Calculated properties

At the HSE06 on r2SCAN geometries level, an O atom (bonded to 3 In and 1 Ga; 3.09 Å from the defect) at an O vacancy (charge 0; the missing O was bonded to 1 In and 2 Ga; nearest metals Ga at 1.5 Å, In at 2.1 Å, Ga at 2.1 Å, In at 3.0 Å and In at 3.5 Å) in amorphous InGaO_x (In/Ga = 2/1) (remark: such values missed their lab check; a learned potential made the glass) shows a ¹⁷O quadrupolar coupling constant C_Q of 3.72 MHz.
According to r²SCAN, the point defect Ir$_{Ge}$ in rutile GeO$_{2}$ has a shortest Ir–O separation, defect charge -1 of 2.00 Å and an Ir off-site displacement, q = -1 of 0.00 Å.
According to r²SCAN, C$_{O}$–C$_{O}$ in HfZrO$_{4}$ [Pc, No. 7] (polar orthorhombic phase, Hf and Zr in alternate (001) planes, charge +4, at a 4-fold site of O, C1 symmetry, local vibrational mode: the highest of 4, shared by the defect's C and C) (remark: the structure may be metastable in r2SCAN) has an E$_{kin}$(atom)/E$_{kin}$(mode) for the other of the two C atoms in the defect of 0.58 and a fraction of the mode's kinetic energy on one of the two C atoms of the defect of 0.41.
According to HSE06 on r2SCAN geometries, a single W interstitial in borosilicate glass containing four B per 15 Si atoms (charge +1, Fermi level at mid-gap, mean over cells' lowest sites) (remark: not checked against measurements; the glass is a bond-switching model) has an incorporation energy relative to an isolated W atom of -1.82 eV.
At the DD-r2SCAN level, P$_{Si}$–P$_{Si}$ in β-Si$_{3}$N$_{4}$ (net spin 1 μB at charge +1 and 0 μB at charge 0, in a metastable form at charge +1) (remark: it has rearranged away from the named sites; one charge is never the lowest (negative U); such barriers missed their lab check, and real ones can be far lower) shows an electron capture barrier from Marcus theory (initial charge state +1) of 1.66 eV and a hole capture barrier from Marcus theory (initial charge state 0) of 0.13 eV.
At the HSE06 ΔSCF on r2SCAN+rVV10 geometries level, a surface Zn atom (bonded to 4 O, and to O of the adsorbate; 1.2 Å below the adsorbate-free surface's top heavy atom) beside reacted H2O2 (split into HO2 (on Zn) and H (on O)) on hydroxylated wz-ZnO(0001) (5.6 μ-OH nm⁻²) (coverage 0.92 per nm²) (remark: the slab has an unscreened polarization field; the slab's own field lowers the top's lines by roughly 0.2 eV against the substrate's; its calibration, in a metal, may not carry over; other products may be lower) shows a Zn 2p3/2 core-level binding energy (CLBE, from the surface's pre-adsorption vacuum level, aligned to one measured peak) of 1024.17 eV.
According to a mean-field microkinetic model on rev-vdW-DF2 (worse than guessing on published processes), Co(iPr-amd)2/CH$_{3}$OH thermal ALD of Co on Co(0001) (doses: 10 Pa for 2 s then 100 Pa for 10 s, with 5 s purges, iPr-amd: N,N'-diisopropylacetamidinate) (remark: this model missed its lab check; may miss an oxide, with no Hubbard U; the precursor already loosens a ligand as it lands; the model has no sink for the precursor's carbon, so any that stays limits growth; saturation is unsure, as dense layers rebuild the surface; no growth of Co, with solid C favoured; that may be false, as this functional puts deposition too far uphill) has a net Co atom uptake per ALD cycle at 100 °C of 0.00 atoms/nm², a net Co atom uptake per ALD cycle at 200 °C of 0.00 atoms/nm², a net Co atom uptake per ALD cycle at 300 °C of 0.00 atoms/nm² and a net Co atom uptake per ALD cycle at 400 °C of 0.00 atoms/nm².
According to LAK on r2SCAN geometries, an H atom (neighbours Zn at 1.64 Å (which has 3 O), In at 2.13 Å (6 O); nearest O at 2.60 and 2.65 Å) at an O vacancy with one H 2.3 Å away (charge 0; as H on metal; the missing O was bonded to 1 In and 3 Zn; the metals nearest to the vacant site are Zn at 1.7 Å, Zn at 1.8 Å, Zn at 1.8 Å, In at 2.3 Å and Ga at 3.6 Å) in amorphous In-Ga-Zn oxide (In:Ga:Zn = 1:1:4) (remark: a learned potential made the glass; it may ionize in a larger cell; this form is never the stable one in HSE06) has a spin-up minus spin-down s-electron count in the atomic PAW sphere of 0.035 electrons.
At the ωB97M-V/SMD//B3LYP-D4 with no outer waters level, aqueous [Sc(H3SiO4)(OH)(H2O)4]⁺ (octahedral, singlet, ligand bound by 1 O, protonated at O ×3; ligand, in any protonation state: silicate) (remark: a structure keeps a stray imaginary mode) shows an intrinsic atomic orbital (IAO) charge of the Sc atom of 1.38 e, a partial charge of the coordinated H$_{3}$SiO$_{4}$ group in the intrinsic atomic orbital basis of -0.52 e, a sum of IAO atomic charges over the OH ligand of -0.51 e, an IAO group charge averaged over the water ligands of 0.16 e and a maximum hydrogen IAO charge of 0.441 e.
At the HSE06 level, O$_{i}$–S$_{Ge}$ in diamond-cubic Ge (in its lowest form at each charge) shows a lowest of the three principal elastic dipole components, charge +1, Fermi level pinned to the VBM (positive = lattice dilation) of 0.8 eV, an intermediate principal component of the defect elastic dipole in charge state +1, Fermi energy at the valence-band maximum, positive for a defect that expands the host of 7.2 eV and a largest elastic dipole eigenvalue at charge +1, Fermi energy at the valence-band maximum (positive if the lattice expands) of 16.1 eV.
According to r²SCAN, the Cl-S complex formed by replacing two Mo atoms with one Cl and one S in Mo [Im-3m, No. 229] (108-site supercell) (remark: the two sharing one site, which wasn't tried, may be lower) has a Cl–S distance in the lowest-energy configuration found of 2.84 Å.
At the r2SCAN on r2SCAN+rVV10 geometries level, a free-standing Hf$_{0.5}$Zr$_{0.5}$O$_{2}$ slab (parent phase: monoclinic P21/c, orientation: (-111), cation layers: 6) (Hf and Zr in alternate planes, bare, doped with 2 In for Hf and 1 O vacancy per 44 Å² cell, dopants in the second cation layer) (remark: not checked against measurements; includes a move of the O vacancy to the surface) shows a solution energy per In, taking up bixbyite In$_{2}$O$_{3}$ and giving off monoclinic HfO$_{2}$ of 0.733 eV per In and a change in vacuum-level discontinuity on dopant incorporation (surface near the dopants minus remote surface) of -0.75 eV.
According to rev-vdW-DF2, B adsorbed on Sc-terminated ScSi(010) (axes c < a < b, 1.7 B atoms/nm², most stable site) has a height h of B above the top atoms of the bare surface of 1.11 Å, a B–Si nearest-neighbour distance of 1.93 Å and a B Bader charge of -1.67 e.
According to HSE06 ΔSCF on r2SCAN+rVV10 geometries, a C atom (in C8H24N4Ta; bonded to 3 H and N; C-N 1.45 Å; one of 2 alike) of the adsorbed product of the step Ta(NMe2)5 → Ta(NMe2)4* + NMe2* on clean (101)-oriented anatase-type TiO$_{2}$ surface (coverage 0.86 per nm²) (remark: not checked against measurements; the product may have lower forms) has a C 1s binding energy shift with respect to C bonded to 3 H and N in gaseous pentakis(dimethylamido)tantalum of 0.86 eV.
According to ωB97X-D3(BJ), the gas-phase ligand exchange ScCp2Cl + SiH3N(CH3)2 → Sc(N(CH3)2)Cp2 + SiH3Cl has a reaction entropy ΔS$_{r}$ (298 K, 1 bar) of -40.1 J/(mol K) and a zero-point energy difference (products minus reactants) of -1.0 kJ/mol.
According to rev-vdW-DF2 with spin-orbit coupling, a bilayer of GaSe-type GaInS2 (S-In-Ga-S from the bottom) on HfSe2 in AbC BaaB stacking (sites lettered from the bottom, anions in capitals, strained to a common lattice) (remark: not checked against measurements) has a calculated E$_{g}$ of 0.29 eV.